Simulation summary

NbN (space group No. 187), dissolved Fe, rich limits set by the pure elements or spontaneous vacancies, ignoring other compounds
functional: optB86b-vdW on r²SCAN geometries
remark: not checked against measurements
activation energy for interstitial diffusion at equilibrium under Nb-rich conditions, referenced to the most stable site: 6.43 eV
activation energy for interstitial diffusion at equilibrium under N-rich conditions, referenced to the most stable site: 9.10 eV

Ga vacancy decorated with H near the interface of an Al<sub>2</sub>O<sub>3</sub> overlayer on GaN(0001), 3.4 Å into the GaN from interface 1, the Ga face, (0001), of GaN against Al2O3
functional: HSE06
remark: one site in one model; not checked against measurements
binding energy E<sub>b</sub> referenced to an isolated H atom, positive for a bound state, with the defect charge unchanged at 0: 4.89 eV
binding energy E<sub>b</sub> referenced to an isolated H atom, positive for a bound state, with the defect charge unchanged at -1: 5.11 eV
binding energy E<sub>b</sub> referenced to an isolated H atom, positive for a bound state, with the defect charge unchanged at -2: 5.07 eV
E<sub>bind</sub>(H) (isolated-atom reference, exothermic positive, E<sub>F</sub> = E<sub>CBM</sub> of GaN): 3.47 eV

gaseous PMe2(SMe), name: (methanethiolato)dimethylphosphine
functional: binary-encounter-Bethe (BEB) theory on G0W0 levels//ωB97X-D3(BJ)
remark: not checked against measurements
electron energy at the ionization cross section maximum: 64 eV

clean W(110) surface, N atom (bonded to 2 C and Si, and to W of the surface; one of 3 alike) of intact adsorbed SiH(NMe2)3, coverage 0.88 per nm²
functional: r²SCAN ΔSCF on r²SCAN+rVV10 geometries
remark: its lab check passed, but had no case like this; at best metastable, as a reacted form is lower
E<sub>B</sub>(N 1s) (E<sub>F</sub> = 0, calibrated to one experimental line): 399.27 eV

diamond-cubic Ge, Mn<sub>Ge</sub>, at the measured lattice, charge -1, spin 2, about Cs symmetry, nucleus: Ge with 3 Ge at 2.42 to 2.46 Å and 1 Mn at 2.46 Å, 2.46 Å from the atom with the most spin, mean of 2 alike
functional: r²SCAN on HSE06 geometries
local spin population from Voronoi analysis: -0.030 electrons

amorphous In-Ga-Zn oxide (In:Ga:Zn = 3:2:1), In atom (with a share of the trapped electrons; neighbours O at 2.05, 2.23, 2.25 and 2.27 Å; nearest metal Ga at 2.84 Å; 1.78 Å from the defect) at an O vacancy with one H 2.0 Å away (charge -1; as H on metal; the missing O was bonded to 3 In and 1 Ga; the metals nearest to the vacant site are Ga at 1.8 Å, In at 1.8 Å, In at 2.2 Å, In at 2.4 Å and Ga at 3.8 Å)
functional: r2SCAN
remark: such values missed their lab check, which had only other elements; a learned potential made the glass; it may ionize in a larger cell; metals trap two of the electrons, and in HSE06 such forms are almost never as stable as charge +1; the sign means little, as η is near 1
¹¹⁵In NMR quadrupolar coupling parameter C_Q: -166 MHz
asymmetry η<sub>Q</sub> of the quadrupole coupling tensor: 0.97

hydroxylated anatase TiO2(001), with 4.7 terminal OH per nm², Ti atom (in C3H8O2Ti; bonded to 2 O, and to 2 O of the surface) of the adsorbed product of the step (O)2Ti(OiPr)2* + H2O → (O)2Ti(OH)(OiPr)* + iPrOH (earlier: Ti(OiPr)4 binds at O-H and loses OiPr as iPrOH, then the grafted group loses OiPr as iPrOH to another O-H), coverage 0.78 per nm²
functional: r²SCAN ΔSCF on r²SCAN+rVV10 geometries
remark: its lab check passed, but had no case like this; the real surface's full reconstruction is left out; its calibration, in a metal, may not carry over; the product may have lower forms; less sure for a transition metal in a compound
Ti 2p3/2 core ionization energy (relative to the vacuum level of the surface with no adsorbate, calibrated using one experimental peak): 462.77 eV

gas-phase abstraction pathway from In(CH<sub>3</sub>)<sub>3</sub> + O to In(CH<sub>2</sub>)(CH<sub>3</sub>)<sub>2</sub> + OH
functional: ωB97M-V//ωB97X-D3(BJ)
ΔH<sub>rxn</sub> at 298 K: -10.9 kJ/mol
Gibbs free energy of the products relative to the reactants at 100 °C and 1 bar: -21.8 kJ/mol
Gibbs free energy of the products relative to the reactants at 200 °C and 1 bar: -25.4 kJ/mol
Gibbs free energy of the products relative to the reactants at 300 °C and 1 bar: -29.1 kJ/mol
Gibbs free energy of the products relative to the reactants at 400 °C and 1 bar: -32.9 kJ/mol

cubic Y2O3 (space group Ia-3), Si on Y's site next to Zr on Y's site, charge 0, C1 symmetry, local vibrational mode: the 2nd highest of 3, mainly a stretch of O-Si
functional: r2SCAN
fractional contribution to the mode's kinetic energy from the larger contributor of 2 oxygen atoms 1.70 Å from the defect's silicon: 0.55
mode kinetic energy fraction on the defect Si: 0.35
fraction of the mode's kinetic energy on an O atom 1.70 Å from the defect's Si (smaller fraction of 2 such atoms): 0.02
displacement angle θ relative to ⟨100⟩ (defect Si): 25 degrees

amorphous In2O3, In atom (bonded to 6 O; 2.30 Å from the defect) at an O vacancy (charge 0; the missing O was bonded to 4 In; nearest metals In at 1.7 Å, In at 2.0 Å, In at 2.3 Å, In at 2.7 Å and In at 3.4 Å)
functional: HSE06 on r²SCAN geometries
remark: such values missed their lab check, which had only other elements; a learned potential made the glass; the sign means little, as η is near 1
¹¹⁵In NMR quadrupolar coupling parameter C_Q: 205 MHz

reaction Rh(EtCp)(cod)* → Rh(cyclo[CH2CH2CHCHCH2CHCHCH])(EtCp)* + H* on Rh(211) precovered with 7.3 CO per nm², 1.78 nm² cell, cod: 1,5-cyclooctadiene
functional: harmonic transition-state theory on rev-vdW-DF2
remark: this method missed its lab check on clean surfaces' barriers; the saddle has no imaginary mode on a rigid slab; may be too fast, as any rise to the separated fragments isn't counted
log10 k<sub>f</sub>(200 °C) in s⁻¹: 3.9
log10 k<sub>f</sub>(300 °C) in s⁻¹: 5.4
log10 k<sub>f</sub>(400 °C) in s⁻¹: 6.5
log₁₀ of the reaction probability per gas-surface collision at 300 °C, without blocking by the layer: 0.0

am-Ga<sub>2</sub>O<sub>3</sub>, O atom (bonded to 3 Ga; 3.48 Å from the defect) at an O vacancy (charge 0; the missing O was bonded to 3 Ga; nearest metals Ga at 1.4 Å, Ga at 1.5 Å, Ga at 2.8 Å, Ga at 3.2 Å and Ga at 3.3 Å)
functional: LAK on r²SCAN geometries
remark: such values missed their lab check; a learned potential made the glass
¹⁷O quadrupole coupling C_Q (eQV_zz/h): 4.22 MHz

amorphous In-Ga-Zn oxide (In:Ga:Zn = 4:1:1), O atom (bonded to 1 In, 1 Ga and 1 Zn; 3.79 Å from the defect) at interstitial H (charge -1; as a hydroxyl; nearest metals Ga at 2.4 Å, In at 2.7 Å, In at 2.7 Å, In at 2.9 Å and In at 3.1 Å)
functional: LAK on r²SCAN geometries
remark: such values missed their lab check; a learned potential made the glass; metals trap two of the electrons, and in HSE06 such forms are almost never as stable as charge +1; includes a lasting rearrangement of the glass
¹⁷O quadrupole coupling C_Q (eQV_zz/h): 4.78 MHz

Cu(acac)2 adsorbed on Al-terminated θ-CuAl2(001) precovered with 2.7 C2H5 per nm², 1.83 nm² cell, acac: acetylacetonate
functional: RPBE//rev-vdW-DF2
remark: the same calculation in rev-vdW-DF2 missed its lab check on clean surfaces; the surface itself rearranges; it may split as it lands
adsorption energy (negative values indicate binding): -1.36 eV

amorphous indium zinc oxide with an atomic In:Zn ratio of 1:2, H on metal at an O vacancy holding one H (charge -1; with two electrons trapped on metals)
functional: HSE06 on r²SCAN geometries
remark: such values missed their lab check, which had only other elements; a learned potential made the glass; most sites may ionize in a larger cell; some sites include a lasting rearrangement of the glass; most sites are probably less stable than at charge +1
mean abs(C_Q) of ²H over 10 sites coordinated by 2 Zn: 0.059 MHz

pre-reaction complex of the gas-phase protolysis Ti(NH<sub>2</sub>)F<sub>3</sub> + NH<sub>3</sub> → Ti(NH<sub>2</sub>)<sub>2</sub>F<sub>2</sub> + HF, singlet
functional: PW6B95-D3(BJ)//ωB97X-D3(BJ)
remark: not checked against measurements
H − H(separated reactants) at 298 K: -60.7 kJ/mol